{"formula": "rhombohedral CsTbS2", "sg": "R-3m", "xc": "PBEsol+SOC", "remark": "doubtful: the gap is so narrow that the bands may be crossed or inverted", "theoretical band gap [eV]": 0.06}
{"formula": "Pd2AlSn", "sg": "Pmc21", "case": "1 + 1 superlattice", "xc": "SOGGA11", "theoretical band gap [eV]": 0.00}
{"formula": "tetragonal ordered ZnSe0.5S0.5", "sg": "P4/mmm", "case": "3 + 3 superlattice", "xc": "DFT (PBEsol)", "theoretical band gap [eV]": 0.00}
{"formula": "cubic CaSiO3 perovskite", "sg": "Pm-3m", "xc": "RS-DDH", "theoretical band gap [eV]": 6.92}